Computed values

We ran r²SCAN on Ag1 Ba1 Ge1 (space group R32) and found that its magnetic moment is 0.00 μB/atom.